Calculated properties

ZnMn3Ti2O8 in Imm2 by r2SCAN+U → mass density 4.70 g/cm³
Cs3RbGeSi3 in P-43n by r²SCAN → mass density 3.43 g/cm³, ΔE vs. competing phases 6 meV/atom, cohesive energy Ec 2.77 eV per atom
Cr5B3 in I4/mcm, no. 140 by r²SCAN → mass density 6.73 g/cm³, ΔE vs. competing phases 39 meV/atom, cohesive energy Ec 4.78 eV per atom, electronic DOS g(EF) 0.70 per eV per atom
ZrWO4 in C2/m, no. 12 by r²SCAN → mass density 7.86 g/cm³, ΔE vs. competing phases 165 meV/atom, cohesive energy Ec 6.93 eV per atom, electronic DOS g(EF) 0.06 per eV per atom
Ti2SiO6 in P-1 by r²SCAN → mass density 3.73 g/cm³, ΔE vs. competing phases 80 meV/atom, cohesive energy Ec 6.60 eV per atom
Ag2MgZrO4 in P2/m, no. 10 by r²SCAN → mass density 5.99 g/cm³, ΔE vs. competing phases 20 meV/atom, cohesive energy Ec 5.24 eV per atom
In2SbSe5 in Pm, no. 6, no spin by r2SCAN+rVV10 → mass density 5.57 g/cm³, cohesive energy Ec 3.18 eV per atom, electronic DOS g(EF) 0.067 per eV per atom
NiAl3SiN5 in P222_1, no. 17 by r²SCAN → mass density 3.85 g/cm³, ΔE vs. competing phases 77 meV/atom, cohesive energy Ec 5.61 eV per atom
Fe2NiPdAl4 in R-3m, no. 166 by r2SCAN+rVV10 → mass density 6.41 g/cm³, ΔE vs. competing phases 47 meV/atom, cohesive energy Ec 4.75 eV per atom, electronic DOS g(EF) 0.45 per eV per atom
Ru2Cu3 in I4/mmm by r²SCAN → mass density 10.46 g/cm³, ΔE vs. competing phases 140 meV/atom, cohesive energy Ec 4.71 eV per atom, electronic DOS g(EF) 0.76 per eV per atom
P2O5 (phosphoric anhydride) in C2, no. 5 by r²SCAN → mass density 2.71 g/cm³, ΔE vs. competing phases 40 meV/atom, cohesive energy Ec 5.05 eV per atom; vs experiment: P2O5 (amorphous): density = 2390 kg/m³ (293 K); P4O10 (phase not stated): cohesive energy = 1612.8 kcal/mol, or 4.9956 eV per atom (298 K, crystalline, thermochemical)
Ba5P2F4 in P3m1, no. 156 by r²SCAN → mass density 4.66 g/cm³, ΔE vs. competing phases 103 meV/atom, cohesive energy Ec 4.61 eV per atom